First-principles data

Q: What does PBEsol give for RbAu2PSe4 [I222]?
A: The cell volume per atom is 28 A^3/atom.

Q: What does r2SCAN+SOC give for V2 W1 [P63/mmc]?
A: The cell volume per atom is 14 A^3/atom.